vdW-DF2 run on A-site-ordered perovskite Sn₄Cu₃SrO₁₂ finished: largest atomic spin magnetic moment = 0.573 μ_B